Relaxed structures from a DFT study of these cases:
- an N dangling bond (backed by two Si) with added F near the interface of Si3N4 on the polar faces of Al0.25Ga0.75N
- an N dangling bond (backed by two Si) near the interface of Si3N4 on the polar faces of Al0.25Ga0.75N

They can include metastable forms and reference structures, such as a clean host or a free molecule. Learned potentials proposed many of the starting structures, and made any amorphous part.

A periodic cell (Al20FGa55H20N146Si50), relaxed in r2SCAN:
292
Lattice="11.4786 0 0 -0.4415 11.4701 0 -0.3003 -0.2072 23.7841" pbc="T T T"
H 7.209 10.399 0.01
N 10.175 1.208 0.465
N 0.038 6.635 0.536
N 9.169 4.41 0.678
N 3.817 2.727 0.84
N 0.742 3.525 0.836
N 6.079 5.047 0.771
N 2.116 8.908 0.84
N 10.551 9.69 0.817
N 4.301 11.086 0.778
N 1.624 0.425 0.942
N 3.095 5.815 0.949
N 8.297 7.38 0.916
N 5.235 8.058 0.906
N 6.945 2.032 0.98
N 7.451 10.455 0.991
Ga 8.724 2.514 1.259
Ga 10.133 7.864 1.327
Al 9.237 10.978 1.309
Ga 3.349 0.903 1.438
Al 0.391 1.685 1.355
Ga 10.944 4.878 1.398
Ga 7.828 5.581 1.446
Ga 1.784 7.058 1.376
Al 0.83 10.197 1.412
Ga 6.513 0.296 1.46
Ga 5.639 3.241 1.453
Ga 2.565 4.107 1.459
Al 4.756 6.288 1.451
Ga 6.982 8.653 1.527
Ga 3.892 9.341 1.498
N 9.218 10.946 3.228
N 0.349 1.762 3.27
N 8.795 2.529 3.272
N 10.957 4.856 3.31
N 10.097 7.85 3.288
N 0.853 10.085 3.322
N 6.513 0.205 3.401
N 3.481 0.965 3.385
N 5.63 3.352 3.402
N 2.562 4.067 3.407
N 7.816 5.556 3.37
N 4.816 6.346 3.374
N 1.728 7.122 3.372
N 6.942 8.625 3.439
N 3.886 9.331 3.422
Ga 1.675 0.453 3.921
Ga 10.09 1.249 3.948
Ga 6.986 2.03 3.914
Al 3.035 5.839 3.926
Ga 10.538 9.658 3.928
Ga 3.881 2.764 4.006
Ga 0.793 3.526 3.967
Ga 9.196 4.298 3.959
Al 6.077 5.079 3.991
Ga -0.04 6.617 3.991
Ga 8.324 7.353 3.972
Al 5.21 8.093 4.012
Al 2.128 8.864 3.998
Ga 7.448 10.441 3.976
Ga 4.33 11.151 4.046
N 1.687 0.467 5.894
N 10.093 1.232 5.9
N 6.981 1.967 5.899
N 3.883 2.756 5.944
N 0.767 3.55 5.923
N 9.248 4.31 5.908
N 6.102 5.059 5.872
N 2.993 5.851 5.853
N -0.036 6.565 5.943
N 8.331 7.369 5.91
N 5.187 8.14 5.893
N 2.158 8.859 5.899
N 10.531 9.658 5.88
N 7.419 10.461 5.927
N 4.359 11.137 5.995
Al 6.542 0.223 6.529
Ga 8.754 2.506 6.511
Ga 5.665 3.267 6.533
Ga 2.561 4.06 6.53
Al 10.977 4.809 6.526
Ga 7.871 5.568 6.503
Ga 4.768 6.331 6.524
Al 1.716 7.102 6.494
Ga 10.108 7.88 6.532
Ga 6.973 8.65 6.508
Al 3.888 9.372 6.528
Ga 9.207 10.921 6.546
Ga 3.445 0.97 6.572
Ga 0.379 1.744 6.562
Ga 0.826 10.152 6.551
N 6.534 0.22 8.435
N 10.99 4.795 8.422
N 7.826 5.559 8.438
N 1.724 7.101 8.383
N 3.92 9.332 8.417
N 3.418 1.005 8.533
N 0.416 1.704 8.534
N 8.755 2.506 8.456
N 5.628 3.288 8.494
N 2.607 4.012 8.49
N 4.824 6.321 8.481
N 10.105 7.915 8.474
N 6.943 8.629 8.451
N 0.844 10.196 8.525
N 9.211 10.918 8.497
Ga 9.197 4.315 9.031
Ga -0.041 6.607 9.028
Ga 8.314 7.364 9.018
Al 5.22 8.095 9.034
Ga 10.085 1.24 9.111
Ga 6.979 2.002 9.092
Al 3.897 2.761 9.105
Ga 0.839 3.52 9.137
Al 6.105 5.036 9.051
Ga 3.018 5.819 9.094
Ga 2.152 8.861 9.116
Ga 7.426 10.412 9.084
Ga 4.308 11.138 9.067
Al 1.716 0.457 9.175
Ga 10.558 9.696 9.192
N 6.129 5.003 10.945
N 8.345 7.382 10.927
N 5.212 8.089 10.92
N 3.903 2.766 11.005
N 9.194 4.313 10.954
N 2.965 5.843 11.04
N -0.016 6.644 10.951
N 7.432 10.412 11.046
N 4.263 11.051 11.008
N 1.688 0.456 11.101
N 10.069 1.296 11.056
N 7.04 1.981 11.064
N 0.818 3.496 11.137
N 2.18 8.808 11.083
N 10.56 9.756 11.212
Ga 10.967 4.868 11.527
Ga 6.466 0.167 11.589
Al 8.786 2.579 11.58
Ga 5.671 3.23 11.631
Ga 7.861 5.62 11.584
Ga 4.784 6.273 11.557
Ga 10.1 7.902 11.604
Ga 6.985 8.598 11.565
Al 3.929 9.269 11.61
Ga 3.479 0.971 11.713
Al 0.351 1.708 11.659
Al 1.671 7.072 11.677
Ga 2.605 4.059 11.785
Ga 9.132 11.026 11.757
Ga 0.945 10.117 11.871
H 0.225 1.506 13.236
H 3.74 1.127 13.293
N 6.096 0 13.42
N 8.944 2.942 13.388
N 10.796 5.198 13.454
N 8.077 5.768 13.5
N 5.009 6.108 13.454
N 1.399 7.148 13.549
N 9.997 7.815 13.496
N 6.983 8.28 13.452
N 4.061 8.691 13.559
N 5.58 3.139 13.724
N 2.958 4.271 13.658
N 9.025 -0.007 13.803
N 1.578 9.828 13.817
H 6.553 3.387 13.941
H -0.013 4.531 13.871
Si 9.15 4.563 13.936
Si 8.399 7.412 14.005
Si 5.492 7.616 14.043
H 4.264 9.625 13.954
Si -0.209 6.838 14.115
Si 4.561 4.652 14.21
H 0.447 2.646 14.291
Si 2.387 8.34 14.317
Si 5.602 1.336 14.442
H 9.323 10.966 14.353
Si 6.959 11.178 14.483
Si 8.84 1.717 14.566
N 0.556 3.383 15.001
N 7.26 1.379 15.142
Si 2.178 3.891 15.119
Si 0.899 10.599 15.111
N 1.527 0.801 15.378
N 10.673 10.641 15.534
N 9.208 4.317 15.604
N 3.375 2.73 15.707
N 8.471 7.852 15.713
N 4.66 0.453 15.769
N 10.097 1.831 15.77
N 5.692 7.649 15.755
N 6.592 10.171 15.787
N 4.717 4.828 15.942
N -0.375 6.788 15.868
Si 10.621 3.452 16.026
N 2.811 8.042 16.007
Si -0.099 0.802 16.136
Si 3.027 1.17 16.143
H 9.053 5.112 16.21
N 1.958 5.246 16.246
Si 7.041 8.583 16.29
Si 9.812 7.579 16.747
Si 4.375 7.921 16.748
Si 4.548 3.336 16.835
N 1.289 10.017 16.753
Si 5.274 10.857 16.778
H 6.431 2.052 16.916
Si 0.508 5.746 17.003
Si 3.452 5.385 17.051
Si -0.362 10.192 17.153
N 4.251 9.568 17.389
N 11.082 4.201 17.468
Si 2.514 9.159 17.453
N 5.705 2.353 17.573
H 6.824 6.025 17.671
N 2.602 1.344 17.792
N 10.305 8.909 17.796
N -0.142 0.308 17.863
N 9.409 6.425 17.937
N 6.865 0.11 18.035
N 4.06 6.693 17.951
N 7.091 8.757 18.003
N 3.504 3.996 18.053
H 2.046 0.608 18.198
N 0.614 6.742 18.44
H 8.748 2.131 18.528
Si 7.937 5.973 18.632
Si 7.381 10.347 18.738
Si 2.681 2.726 18.792
Si 10.073 3.876 18.908
Si 5.931 1.272 19.009
N 9.653 2.196 18.987
N 8.366 4.417 19.194
Si 10.576 6.502 19.221
N 2.117 8.842 19.192
Si 10.373 0.675 19.279
N 8.988 10.658 19.374
Si 10.121 9.283 19.499
Si 6.502 8.102 19.558
Si 4.277 6.266 19.673
N 4.994 -0.069 19.817
N 1.306 3.023 19.82
Si 1.611 7.261 19.794
N 10.94 4.97 19.931
N 3.814 2.299 19.987
N 5.427 4.9 20.018
N 2.568 5.851 20.128
N 7.502 6.84 20.084
N 4.896 7.911 20.123
N 6.404 2.482 20.214
N 9.905 7.757 20.172
N 6.643 9.726 20.169
Si 7.116 4.045 20.293
N 2.157 0.311 20.367
Si 1.73 10.057 20.437
Si 1.134 4.649 20.468
N -0.017 9.879 20.455
Si 4.903 3.366 20.612
Si 3.789 0.738 20.656
Si 4.785 9.724 20.654
Si 1.149 1.595 20.906
N 11.015 0.931 20.994
H -0.375 10.695 20.968
Si 8.699 7.33 21.312
N 0.712 7.364 21.416
H 0.173 8.229 21.376
N 3.151 9.871 21.534
Si 7.249 10.006 21.77
N 8.479 0.199 21.897
N 7.349 4.326 22.033
N 0.786 4.827 22.183
N 9.556 6.007 22.209
N 8.196 8.682 22.186
N 4.081 0.939 22.336
N 4.516 3.644 22.27
N 5.541 10.122 22.266
Si 9.858 1.26 22.369
N 1.678 2.295 22.396
N 10.119 3.032 22.371
H 5.472 6.141 22.39
Si -0.156 6.237 22.5
F 7.477 1.046 22.587
Si 8.957 4.393 22.688
Si 5.765 4.752 22.8
Si 4.063 10.828 22.814
Si 3.433 2.414 22.902
Si 0.382 3.351 22.896
H 1.894 8.68 23.603
H 10.207 9.459 23.577
H 7.944 7.332 23.688
H 4.958 7.906 23.669

A periodic cell (Al20FGa55H20N146Si50, charge +1, net moment 1 μB), relaxed in r2SCAN:
292
Lattice="11.4786 0 0 -0.4415 11.4701 0 -0.3003 -0.2072 23.7841" pbc="T T T"
H 7.239 10.351 0.003
N 10.18 1.214 0.47
N 0.042 6.637 0.534
N 9.176 4.409 0.675
N 3.82 2.723 0.831
N 0.746 3.527 0.834
N 6.087 5.041 0.759
N 2.12 8.905 0.829
N 10.556 9.69 0.809
N 4.304 11.083 0.774
N 1.631 0.421 0.929
N 3.1 5.812 0.935
N 8.305 7.373 0.908
N 5.241 8.056 0.898
N 7.461 10.441 0.985
N 6.981 2.014 1.054
Ga 8.84 2.531 1.264
Ga 10.14 7.863 1.326
Al 9.248 10.97 1.312
Ga 3.349 0.898 1.437
Al 0.411 1.685 1.354
Ga 5.592 3.282 1.442
Ga 10.96 4.892 1.396
Ga 7.836 5.58 1.444
Al 4.756 6.291 1.444
Ga 1.789 7.056 1.371
Al 0.835 10.193 1.406
Ga 6.495 0.201 1.473
Ga 2.562 4.113 1.456
Ga 6.989 8.633 1.529
Ga 3.889 9.328 1.494
N 8.783 2.519 3.248
N 9.221 10.941 3.223
N 0.351 1.759 3.264
N 10.96 4.85 3.305
N 10.101 7.847 3.283
N 0.857 10.082 3.314
N 6.521 0.212 3.389
N 3.485 0.96 3.378
N 5.652 3.33 3.371
N 2.571 4.062 3.399
N 7.821 5.552 3.362
N 4.821 6.337 3.363
N 1.733 7.117 3.364
N 6.945 8.622 3.436
N 3.892 9.327 3.414
Ga 1.677 0.447 3.926
Ga 10.099 1.237 3.948
Al 3.038 5.836 3.929
Ga 10.546 9.651 3.93
Ga 6.991 2.021 3.959
Ga 3.881 2.755 4.004
Ga 0.799 3.523 3.97
Ga 9.2 4.302 3.957
Al 6.085 5.077 3.985
Ga -0.035 6.615 3.993
Ga 8.331 7.351 3.975
Al 5.214 8.086 4.013
Al 2.131 8.86 3.997
Ga 7.46 10.43 3.982
Ga 4.325 11.145 4.049
N 2.996 5.847 5.848
N 1.69 0.464 5.891
N 10.093 1.231 5.891
N 6.984 1.962 5.907
N 3.891 2.754 5.934
N 0.772 3.547 5.918
N 9.249 4.302 5.897
N 6.104 5.047 5.86
N -0.033 6.561 5.938
N 8.333 7.364 5.907
N 5.19 8.134 5.888
N 2.161 8.856 5.894
N 10.533 9.656 5.876
N 7.42 10.459 5.921
N 4.365 11.133 5.988
Al 6.544 0.214 6.542
Ga 8.762 2.503 6.523
Ga 5.664 3.266 6.546
Ga 2.564 4.057 6.532
Al 10.981 4.806 6.526
Ga 7.872 5.562 6.504
Ga 4.77 6.326 6.525
Al 1.718 7.099 6.496
Ga 10.111 7.877 6.535
Ga 6.974 8.644 6.511
Al 3.89 9.366 6.53
Ga 9.21 10.918 6.55
Ga 3.448 0.967 6.575
Ga 0.383 1.742 6.565
Ga 0.829 10.147 6.556
N 6.536 0.217 8.438
N 10.991 4.792 8.418
N 7.827 5.555 8.433
N 1.726 7.098 8.381
N 6.945 8.627 8.449
N 3.921 9.33 8.415
N 3.421 1.003 8.529
N 0.417 1.701 8.53
N 8.757 2.503 8.457
N 5.63 3.285 8.495
N 2.61 4.008 8.486
N 4.827 6.317 8.477
N 10.106 7.913 8.472
N 0.846 10.193 8.523
N 9.212 10.916 8.494
Ga 9.2 4.314 9.036
Ga -0.039 6.604 9.031
Ga 8.315 7.361 9.021
Al 5.221 8.092 9.036
Ga 10.087 1.236 9.118
Ga 6.98 1.999 9.1
Al 3.897 2.758 9.111
Ga 0.84 3.518 9.14
Al 6.107 5.035 9.057
Ga 3.02 5.816 9.096
Ga 2.153 8.858 9.119
Ga 7.428 10.409 9.09
Ga 4.308 11.134 9.073
Al 1.717 0.454 9.177
Ga 10.559 9.694 9.196
N 6.129 5.001 10.946
N 8.344 7.381 10.926
N 5.211 8.087 10.919
N 3.903 2.764 11.007
N 9.195 4.312 10.955
N 2.966 5.841 11.04
N -0.016 6.642 10.951
N 7.432 10.41 11.047
N 4.263 11.049 11.009
N 1.688 0.455 11.1
N 10.069 1.295 11.058
N 7.04 1.98 11.066
N 0.818 3.494 11.136
N 2.18 8.806 11.083
N 10.559 9.755 11.21
Ga 10.967 4.867 11.531
Ga 6.466 0.166 11.592
Al 8.787 2.578 11.584
Ga 5.671 3.229 11.636
Ga 7.861 5.62 11.587
Ga 4.784 6.272 11.56
Ga 10.1 7.9 11.605
Ga 6.984 8.596 11.567
Al 3.929 9.267 11.613
Ga 3.478 0.969 11.717
Al 0.352 1.706 11.662
Al 1.671 7.07 11.679
Ga 2.604 4.057 11.787
Ga 9.131 11.025 11.762
Ga 0.944 10.116 11.873
H 0.227 1.506 13.239
H 3.735 1.126 13.296
N 6.094 0.001 13.421
N 8.943 2.943 13.39
N 10.795 5.2 13.456
N 8.075 5.769 13.501
N 5.008 6.108 13.455
N 9.995 7.817 13.497
N 6.981 8.282 13.453
N 1.397 7.148 13.55
N 4.059 8.691 13.559
N 5.578 3.139 13.727
N 2.955 4.271 13.66
N 9.023 -0.006 13.803
N 1.576 9.83 13.817
H 6.551 3.388 13.945
H -0.014 4.533 13.874
Si 9.148 4.564 13.938
Si 8.398 7.413 14.005
Si 5.49 7.616 14.043
H 4.263 9.626 13.953
Si -0.211 6.84 14.116
Si 4.559 4.653 14.212
H 0.444 2.649 14.294
Si 2.385 8.341 14.316
Si 5.601 1.337 14.443
H 9.321 10.968 14.354
Si 6.958 11.179 14.483
Si 8.837 1.719 14.568
N 0.553 3.385 15.006
N 7.258 1.379 15.145
Si 2.175 3.893 15.121
Si 0.897 10.602 15.11
N 1.526 0.803 15.381
N 10.67 10.645 15.534
N 9.204 4.32 15.607
N 3.372 2.733 15.712
N 8.468 7.854 15.713
N 4.658 0.456 15.77
N 10.093 1.834 15.774
N 5.69 7.649 15.756
N 6.59 10.172 15.788
N 4.715 4.831 15.945
N -0.378 6.792 15.87
Si 10.617 3.455 16.027
N 2.808 8.045 16.009
Si -0.101 0.806 16.133
Si 3.025 1.172 16.145
H 9.048 5.116 16.21
N 1.955 5.247 16.25
Si 7.038 8.584 16.289
Si 9.809 7.583 16.746
Si 4.372 7.924 16.748
Si 4.546 3.339 16.837
N 1.285 10.021 16.754
Si 5.269 10.857 16.773
H 6.426 2.053 16.913
Si 0.505 5.75 17.003
Si 3.45 5.388 17.051
Si -0.366 10.195 17.151
Si 2.512 9.163 17.449
N 4.249 9.57 17.393
N 11.078 4.206 17.47
N 5.704 2.356 17.576
H 6.813 6.035 17.681
N 2.603 1.344 17.797
N 10.297 8.916 17.798
N -0.147 0.31 17.864
N 9.403 6.432 17.94
N 6.865 0.111 18.032
N 4.057 6.696 17.953
N 7.09 8.759 18.005
N 3.505 4 18.059
H 2.038 0.61 18.196
N 0.609 6.746 18.444
H 8.758 2.134 18.496
Si 7.932 5.982 18.635
Si 7.378 10.349 18.734
Si 2.673 2.731 18.79
Si 10.069 3.882 18.906
Si 5.936 1.272 19.001
N 9.644 2.201 18.992
N 8.36 4.423 19.194
Si 10.57 6.508 19.221
N 2.113 8.847 19.193
Si 10.365 0.68 19.27
N 8.979 10.666 19.389
Si 10.117 9.29 19.5
Si 6.497 8.107 19.555
Si 4.27 6.272 19.67
N 4.989 -0.061 19.816
N 1.292 3.026 19.817
Si 1.608 7.266 19.792
N 10.931 4.976 19.936
N 3.79 2.312 20.006
N 5.425 4.906 20.03
N 2.564 5.855 20.13
N 7.498 6.848 20.092
N 4.892 7.916 20.124
N 6.395 2.482 20.215
N 9.903 7.765 20.176
N 6.634 9.734 20.166
Si 7.111 4.044 20.285
N 2.152 0.314 20.375
Si 1.721 10.059 20.435
Si 1.128 4.655 20.461
N -0.023 9.884 20.458
Si 4.898 3.369 20.607
Si 4.777 9.726 20.643
Si 3.784 0.746 20.652
Si 1.144 1.6 20.901
N 11.004 0.937 20.997
H -0.381 10.696 20.976
Si 8.694 7.346 21.311
N 0.711 7.372 21.419
H 0.171 8.237 21.377
N 3.144 9.871 21.534
Si 7.233 10.015 21.765
N 8.441 0.235 21.936
N 7.349 4.32 22.035
N 0.785 4.835 22.181
N 9.552 6.02 22.215
N 8.194 8.703 22.188
N 4.084 0.941 22.339
N 4.526 3.641 22.276
N 5.534 10.125 22.267
Si 9.86 1.28 22.354
N 1.675 2.3 22.395
N 10.119 3.043 22.374
H 5.477 6.16 22.392
Si -0.155 6.245 22.494
F 7.428 1.065 22.631
Si 8.96 4.407 22.677
Si 5.766 4.766 22.78
Si 4.051 10.821 22.8
Si 3.425 2.416 22.887
Si 0.386 3.36 22.893
H 1.896 8.673 23.591
H 10.208 9.456 23.568
H 7.95 7.327 23.68
H 4.966 7.908 23.66

A periodic cell (Al20FGa55H20N146Si50, charge +2), relaxed in r2SCAN:
292
Lattice="11.4786 0 0 -0.4415 11.4701 0 -0.3003 -0.2072 23.7841" pbc="T T T"
H 7.219 10.371 0.007
N 10.178 1.208 0.458
N 0.039 6.635 0.533
N 9.17 4.407 0.674
N 3.821 2.724 0.834
N 0.743 3.526 0.834
N 6.081 5.04 0.762
N 2.119 8.906 0.831
N 10.555 9.688 0.809
N 4.301 11.086 0.776
N 8.299 7.374 0.911
N 5.237 8.055 0.899
N 1.628 0.428 0.951
N 6.962 2.017 0.992
N 3.092 5.809 0.962
N 7.455 10.446 0.987
Ga 8.759 2.518 1.262
Ga 10.132 7.864 1.329
Al 9.24 10.97 1.309
Ga 3.36 0.901 1.444
Al 0.389 1.691 1.358
Ga 5.634 3.245 1.445
Ga 10.946 4.882 1.4
Ga 7.832 5.579 1.446
Al 4.768 6.289 1.45
Ga 1.775 7.065 1.38
Al 0.829 10.187 1.411
Ga 6.513 0.262 1.465
Ga 2.56 4.093 1.464
Ga 6.985 8.643 1.53
Ga 3.893 9.335 1.497
N 9.22 10.942 3.223
N 0.351 1.758 3.266
N 8.793 2.523 3.261
N 10.959 4.852 3.307
N 10.1 7.848 3.285
N 0.856 10.084 3.315
N 6.518 0.205 3.396
N 3.482 0.961 3.383
N 5.642 3.339 3.387
N 2.567 4.065 3.404
N 7.818 5.552 3.365
N 4.815 6.338 3.365
N 1.732 7.117 3.365
N 6.944 8.62 3.438
N 3.89 9.328 3.417
Ga 1.676 0.449 3.929
Ga 10.093 1.24 3.948
Ga 6.992 2.022 3.934
Al 3.037 5.836 3.935
Ga 10.541 9.654 3.928
Ga 3.885 2.759 4.005
Ga 0.793 3.524 3.97
Ga 9.198 4.297 3.958
Al 6.082 5.075 3.986
Ga -0.039 6.614 3.992
Ga 8.328 7.35 3.973
Al 5.212 8.089 4.012
Al 2.132 8.863 3.997
Ga 7.454 10.433 3.977
Ga 4.331 11.146 4.047
N 1.689 0.464 5.894
N 10.095 1.23 5.895
N 6.984 1.964 5.902
N 3.888 2.755 5.939
N 0.772 3.547 5.92
N 9.25 4.305 5.903
N 6.103 5.052 5.866
N 2.995 5.848 5.853
N -0.033 6.562 5.939
N 8.333 7.365 5.907
N 5.189 8.134 5.89
N 2.16 8.856 5.896
N 10.534 9.656 5.877
N 7.421 10.458 5.923
N 4.362 11.134 5.991
Al 6.545 0.217 6.531
Ga 8.759 2.503 6.514
Ga 5.667 3.264 6.536
Ga 2.563 4.057 6.53
Al 10.98 4.806 6.524
Ga 7.873 5.564 6.499
Ga 4.77 6.327 6.523
Al 1.717 7.1 6.495
Ga 10.11 7.878 6.529
Ga 6.975 8.645 6.505
Al 3.89 9.367 6.526
Ga 9.21 10.919 6.543
Ga 3.447 0.966 6.571
Ga 0.381 1.741 6.562
Ga 0.828 10.148 6.551
N 6.536 0.216 8.435
N 10.992 4.792 8.42
N 7.828 5.556 8.434
N 1.726 7.097 8.384
N 6.945 8.626 8.447
N 3.922 9.33 8.416
N 3.422 1.004 8.533
N 0.419 1.702 8.534
N 8.759 2.503 8.456
N 5.63 3.285 8.496
N 2.61 4.009 8.491
N 4.826 6.318 8.481
N 10.107 7.912 8.471
N 0.847 10.195 8.526
N 9.214 10.917 8.493
Ga 9.199 4.312 9.026
Al 6.108 5.035 9.046
Ga -0.04 6.604 9.024
Ga 8.316 7.362 9.011
Al 5.223 8.093 9.028
Ga 10.088 1.237 9.11
Ga 6.982 1.998 9.087
Al 3.899 2.758 9.102
Ga 0.84 3.518 9.132
Ga 3.021 5.817 9.088
Ga 2.153 8.859 9.11
Ga 7.43 10.408 9.076
Ga 4.31 11.135 9.061
Al 1.718 0.456 9.173
Ga 10.559 9.694 9.183
N 6.132 5.002 10.945
N -0.015 6.642 10.95
N 8.346 7.381 10.923
N 5.214 8.086 10.919
N 3.905 2.765 11.011
N 9.195 4.311 10.952
N 2.97 5.839 11.046
N 7.437 10.408 11.039
N 4.265 11.048 11.005
N 1.695 0.458 11.108
N 10.074 1.296 11.057
N 7.042 1.977 11.063
N 0.822 3.497 11.14
N 2.181 8.804 11.082
N 10.561 9.754 11.208
Ga 10.966 4.868 11.52
Ga 4.791 6.273 11.545
Ga 6.472 0.16 11.574
Al 8.788 2.577 11.575
Ga 5.679 3.229 11.616
Ga 7.866 5.62 11.57
Ga 10.1 7.902 11.592
Ga 6.987 8.598 11.556
Al 3.93 9.267 11.598
Ga 3.488 0.965 11.705
Al 0.353 1.709 11.66
Al 1.67 7.07 11.667
Ga 9.135 11.024 11.745
Ga 2.607 4.055 11.763
Ga 0.942 10.116 11.853
H 0.23 1.522 13.242
H 3.799 1.142 13.297
N 6.102 -0.018 13.408
N 8.933 2.944 13.386
N 10.786 5.2 13.45
N 8.069 5.774 13.495
N 5.012 6.104 13.456
N 9.992 7.809 13.491
N 6.978 8.286 13.45
N 1.403 7.133 13.551
N 4.057 8.685 13.557
N 5.585 3.137 13.73
N 2.975 4.277 13.675
N 9.026 -0.008 13.798
N 1.567 9.813 13.816
H 6.563 3.372 13.937
H -0.027 4.529 13.862
Si 9.142 4.562 13.933
H 4.261 9.622 13.946
Si 8.393 7.419 14.004
Si 5.49 7.625 14.041
Si -0.216 6.832 14.114
Si 4.597 4.645 14.222
H 0.446 2.659 14.287
Si 2.387 8.336 14.31
H 9.326 10.965 14.344
Si 5.599 1.323 14.409
Si 6.964 11.169 14.473
Si 8.836 1.713 14.557
N 0.548 3.396 15.002
N 7.251 1.371 15.127
Si 2.154 3.92 15.138
Si 0.887 10.59 15.107
N 1.523 0.795 15.369
N 10.664 10.642 15.534
N 9.198 4.325 15.604
N 3.345 2.756 15.712
N 8.469 7.857 15.712
N 4.655 0.47 15.755
N 10.09 1.836 15.766
N 5.691 7.648 15.754
N 6.585 10.17 15.782
N -0.377 6.793 15.868
Si 10.608 3.458 16.026
N 4.73 4.829 15.951
N 2.813 8.04 16.008
Si -0.111 0.803 16.128
Si 3.021 1.17 16.122
H 9.042 5.123 16.205
N 1.959 5.266 16.256
Si 7.038 8.584 16.29
Si 9.809 7.584 16.747
Si 4.378 7.924 16.75
N 1.281 10.016 16.749
Si 4.551 3.343 16.838
Si 5.277 10.87 16.767
H 6.426 2.049 16.912
Si 0.495 5.756 17.009
Si 3.458 5.396 17.059
Si -0.369 10.196 17.153
N 4.237 9.582 17.369
N 11.08 4.207 17.467
Si 2.503 9.162 17.457
N 5.685 2.331 17.564
H 6.823 6.031 17.673
N 2.591 1.353 17.774
N 10.3 8.913 17.798
N -0.14 0.315 17.86
N 9.41 6.433 17.941
N 6.858 0.111 18.03
N 3.502 3.998 18.049
N 4.065 6.702 17.954
N 7.082 8.76 18.003
H 1.955 0.651 18.13
N 0.611 6.75 18.445
H 8.746 2.137 18.525
Si 7.937 5.98 18.633
Si 7.376 10.35 18.736
Si 2.677 2.725 18.791
Si 10.07 3.88 18.907
Si 5.92 1.263 19.01
N 9.651 2.202 18.985
N 8.367 4.424 19.194
Si 10.573 6.509 19.228
N 2.118 8.844 19.19
Si 10.369 0.682 19.276
N 8.983 10.666 19.37
Si 10.115 9.29 19.499
Si 6.502 8.108 19.56
Si 4.279 6.274 19.679
N 4.99 -0.076 19.814
N 1.312 3.025 19.825
Si 1.611 7.264 19.798
N 10.946 4.974 19.929
N 3.827 2.291 19.965
N 5.428 4.903 20.012
N 2.571 5.854 20.125
N 7.503 6.847 20.088
N 4.895 7.916 20.124
N 6.404 2.488 20.195
N 9.901 7.765 20.177
N 6.641 9.732 20.169
Si 7.12 4.05 20.291
N 2.154 0.316 20.356
Si 1.725 10.061 20.433
Si 1.139 4.652 20.47
N -0.021 9.883 20.451
Si 4.9 3.369 20.603
Si 3.785 0.734 20.65
Si 4.78 9.721 20.656
Si 1.144 1.593 20.905
N 11.009 0.932 20.994
H -0.379 10.695 20.969
Si 8.696 7.339 21.32
N 0.708 7.365 21.411
H 0.173 8.233 21.375
N 3.143 9.874 21.53
Si 7.239 10.013 21.772
N 8.456 0.219 21.91
N 7.347 4.323 22.03
N 0.791 4.831 22.184
N 9.556 6.009 22.205
N 8.195 8.696 22.187
N 4.08 0.94 22.33
N 4.514 3.641 22.261
N 5.533 10.123 22.265
Si 9.859 1.27 22.37
N 1.675 2.291 22.397
N 10.121 3.038 22.366
H 5.466 6.142 22.384
F 7.434 1.082 22.528
Si -0.156 6.239 22.502
Si 8.957 4.396 22.686
Si 5.764 4.755 22.793
Si 4.057 10.826 22.812
Si 3.43 2.412 22.898
Si 0.381 3.353 22.896
H 1.896 8.675 23.594
H 10.206 9.454 23.569
H 7.942 7.326 23.684
H 4.963 7.906 23.662
